First-principles data

r2SCAN+rVV10 predicts that the reaction I* + H* → HI(g) (recombinative desorption) at neighbouring atoms of two dimers in one row (Ge-I and Ge-H) on otherwise clean Ge(001)-2×1 (2.56 nm² cell) (remark: not checked against measurements) has a reaction energy (to the separated products) of 2.11 eV.
HSE predicts that the complex formed by C replacing O and Ti replacing Hf in ferroelectric orthorhombic HfO2 (charge +1, spin 1/2, on the O site with 3 Hf at a mean 2.10 Å, about C1 symmetry, nucleus: O with 3 Hf at 2.04 to 2.12 Å, 2.64 Å from the atom with the most spin) (remark: this charge is never the stable one; the electron may be partly the host's own) has an isotropic ¹⁷O hyperfine coupling a of -11.6 MHz, an axial ¹⁷O hyperfine coupling b (A∥ = a + 2b) of -3.97 MHz, a quadrupole coupling eQVzz/h of ¹⁷O of 1.93 MHz, a field-gradient asymmetry η of 0.31, a net spin on the atom (in its Voronoi cell) of 0.026 electrons and a net s spin on the atom (in its PAW sphere) of 0.001 electrons.
r2SCAN on HSE06 geometries gives Nb on Zr's site next to a vacancy of O in monoclinic ZrO2 [P21/c] (charge -1, spin 1, on the O site with 4 Zr at a mean 2.21 Å, about C1 symmetry, nucleus: Zr with 6 O at 2.08 to 2.20 Å, 3.31 Å from the atom with the most spin) (remark: not checked against measurements) a quadrupole coupling eQVzz/h of ⁹¹Zr of -40.0 MHz.
BEEF-vdW on rev-vdW-DF2 geometries predicts that an ordered monolayer of the thiol C6HF5S (R-SH → RS* + ½ H2, R = pentafluorophenyl) on pristine Ni(111) (2-molecule cell, 3.85 molecules/nm²) (remark: not checked against measurements) has a reaction energy per molecule (from the uncoated surface and the gas, negative if favourable) of -1.47 eV and a work function of the uncoated surface of 5.28 eV.
r2SCAN ΔSCF predicts that the complex formed by Mg replacing Hf and Ti replacing Hf in HfZrO4 [Pc] (polar orthorhombic phase, Hf and Zr in alternate (001) planes, charge 0, atom: O with 1 O at 1.50 Å, 1 Mg at 2.03 Å and 2 Zr at 2.34 to 2.36 Å, 2.0 Å from the defect) (remark: such values missed their lab check) has a core-level O 1s binding-energy shift (relative to the same site in the perfect crystal) of 2.09 eV, a core-level O 1s binding-energy shift (relative to the mean over O's sites in the perfect crystal) of 2.31 eV, an initial-state part of the O 1s shift (relative to the same site in the perfect crystal) of 2.05 eV and a final-state (screening) part of the O 1s shift (relative to the same site in the perfect crystal) of 0.04 eV.
r2SCAN with HSE06 band edges predicts that interstitial Zn in cubic diamond (C) (at the chemical-potential limit giving the lowest formation energy, Δμ(Zn) = 0 eV (elemental reference)) (remark: a lower state may be missing; not converged with the cell's size; not checked against measurements) has a formation energy with Fermi level at valence band top (charge -1) of 21.35 eV.
HSE06 on r2SCAN geometries predicts that an O atom (bonded to 4 In; 3.55 Å from the defect) at an O vacancy (charge +2; the missing O was bonded to 3 In and 1 Zn; nearest metals In at 2.2 Å, In at 2.3 Å, Zn at 2.7 Å, In at 2.7 Å and In at 3.4 Å) in amorphous In-Zn oxide (In:Zn = 5:1) (remark: such values missed their lab check; a learned potential made the glass; the sign means little, as η is near 1) has a quadrupole coupling C_Q of ¹⁷O of 0.89 MHz.
HSE predicts that Au replacing Ga in 3C-GaP (global-minimum configuration found for each charge state) (remark: not checked against measurements) has a change in formation energy at a hydrostatic volume change of -1.5% (charge -2, Fermi level at the valence band top) of 29 meV, a change in formation energy at a hydrostatic volume change of +1.5% (charge -2, Fermi level at the valence band top) of -30 meV, a change in formation energy at -2% biaxial strain in the (001) plane in the most favourable orientation (charge -2, Fermi level at the valence band top) of -128 meV, a change in formation energy at +2% biaxial strain in the (001) plane in the most favourable orientation (charge -2, Fermi level at the valence band top) of -329 meV, a change in formation energy at -1% strain under uniaxial stress along [110] in the most favourable orientation (charge -2, Fermi level at the valence band top) of -111 meV and a change in formation energy at +1% strain under uniaxial stress along [110] in the most favourable orientation (charge -2, Fermi level at the valence band top) of -80 meV.